Computed values

* Ru2CoAl3 (P4/mmm): DFT (PBEsol) (remark: without LO-TO splitting) top optical phonon 385 cm-1
* Ba3Ca2SnS6 (C2, no. 5): r²SCAN+rVV10+SOC calculated band gap 2.0 eV